Simulation summary

SOGGA run on InZn (space group I4_1/amd) finished: calculated energy band gap = 0.0 eV
r²SCAN run on CaMg2Au2 (space group I4/mmm) finished: cell length a = 4.236 Å, lattice constant c = 12.38 Å, mass density = 7.212 g/cm3, average distance from each atom to its closest neighbor = 2.845 Å
HSE12 run on Mg2SiO4 (space group Cmc21), +2.4% biaxial strain in the (001) plane, other dimensions held finished: calculated minimum direct band gap = 6.787 eV [observed: unstrained Mg2SiO4 (forsterite, Pnma): band gap = 8.4 eV (single crystal)]
HSE run on Ag2AcLaSe4 (space group P2/m) finished: calculated energy band gap = 2.5 eV